Simulation summary

- D024 TiPt3 (space group P63/mmc), Na substituting for Ti (site 2 of 2), 1 in 8: HSE06 hybrid DFT substitution energy E_sub 3.01 eV
- M'-yttrium tantalate, substitutional Sc impurity at the Y site (Sc_Y), 1 in 4: HSE06 hybrid DFT substitution energy E_sub 0.73 eV
- L12 NbIr3, substitutional Na impurity at the Ir site (Na_Ir), 1 in 24: DFT (PBEsol) substitution energy E_sub 3.74 eV
- CrAl5 (space group C2/c), Mo substituting for Cr, 1 in 6: DFT-LDA (remark: doubtful: it includes the strain energy of another functional's geometry) substitution energy E_sub -0.87 eV
- Ca8As5S (space group I-4), substitutional Sb impurity at the As site (Sb_As) (site 2 of 2), 1 in 10: DFT-LDA (remark: doubtful: it includes the strain energy of another functional's geometry) substitution energy E_sub 0.57 eV
- ZrGeO4 (space group I41/a), V substituting for Ge, 1 in 8: DFT (PBEsol) substitution energy E_sub -1.60 eV
- Zr3N2S (space group P63/mmc), C substituting for S, 1 in 6: r2SCAN meta-GGA substitution energy E_sub 2.62 eV
- Ti3Pd5 (space group P4/mmm), substitutional Cd impurity at the Pd site (Cd_Pd) (next to 2 Pd and 8 Ti), 1 in 20: optPBE-vdW (remark: doubtful: it includes the strain energy of another functional's geometry) substitution energy E_sub 1.12 eV
- HfTi7N8 (space group C2/m), V substituting for Ti (site 4 of 4), 1 in 21: HSE06 hybrid DFT (remark: doubtful: the cells may differ in a second way, such as a distortion that only some of them made, so their differences needn't come from the stated change) substitution energy E_sub 1.42 eV
- Ti8C5 (space group R-3m), substitutional Rh impurity at the Ti site (Rh_Ti) (3-fold site), 1 in 16: r2SCAN meta-GGA substitution energy E_sub 1.11 eV
- Sc3SiC (space group Pm-3m), Ni substituting for Si, 1 in 7: HSE06 hybrid DFT (remark: doubtful: it includes the strain energy of another functional's geometry) substitution energy E_sub 1.27 eV
- ordered Mg0.4Cd0.2Zn0.4Te (space group I-4m2), substitutional Ag impurity at the Mg site (Ag_Mg), 1 in 10: DFT-LDA (remark: doubtful: it includes the strain energy of another functional's geometry) substitution energy E_sub 2.28 eV